Calculated properties

| Formula | Space group | Method | Remark | ΔE relative to P21/c [meV per atom] |
|---|---|---|---|---|
| tetragonal tungsten(VI) oxide | P4/ncc | rSCAN | doubtful: it includes the strain energy of another functional's geometry | 5.45 |
| rutile hafnia | P42/mnm | DFT (LDA) | doubtful: it includes the strain energy of another functional's geometry | 75.82 |
| alpha-molybdenum(VI) oxide | - | rVV10 | - | 25.77 |
| NaSb | Fm-3m | AM05 | doubtful: it includes the strain energy of another functional's geometry | 595.3 |
| CuCl2 (cupric chloride) | P4/mmm | PBE+D3 | doubtful: it includes the strain energy of another functional's geometry | 184.2 |
| ZrO2 (zirconium dioxide) | P42/nmc | DFT-PBE | - | 37.20 |
| orthorhombic RDP | Fdd2 | PBE+D3(BJ) | doubtful: it includes the strain energy of another functional's geometry | -5.61 |
| AsS | P63mc | r²SCAN+rVV10 | doubtful: it includes the strain energy of another functional's geometry | 609.5 |
| beta-NaFeO2-type zinc germanium nitride | - | DFT-PBE | - | -69.84 |
| MgSiO3 | Pnma | DFT (LDA) | doubtful: it includes the strain energy of another functional's geometry | 95.75 |